DFT results

ordered Mg0.5Zn0.5O [Cmmm, orthorhombic] by PBE => avg. distance from Mg to its 4 NNs 1.987 Å